DFT results

revPBE+D3 run on magnetite (triiron tetraoxide) (remark: D3 may have made this false) finished: isotropic shear modulus = 52.7 GPa, polycrystalline elastic modulus E = 143 GPa, Poisson's ratio of a randomly oriented polycrystal = 0.360, elastic modulus C11 = 233 GPa, elastic modulus C12 = 140 GPa, elastic modulus C13 = 140 GPa; vs observed: shear modulus = 60.3 GPa (magnetite, inverse spinel, single crystal, Voigt-Reuss-Hill average from single-crystal constants, GHz ultrasonic interferometry), Young's modulus = 230.8 GPa (magnetite, isotropic mean value for mineral), Poisson's ratio = 0.26 (magnetite), C11 = 273 GPa (magnetite, single crystal, 298 K), C12 = 106 GPa (magnetite, single crystal, 298 K)
MS2 run on gamma-TiAl (P4/mmm) finished: isotropic shear modulus = 77.4 GPa, polycrystalline elastic modulus E = 189 GPa, Poisson's ratio of a randomly oriented polycrystal = 0.224, elastic modulus C11 = 214 GPa, elastic modulus C12 = 59.4 GPa, elastic modulus C13 = 78.8 GPa; vs observed: TiAl (γ, P4/mmm): shear modulus = 75.7 GPa (298 K), Young's modulus = 175 GPa, Poisson's ratio = 0.238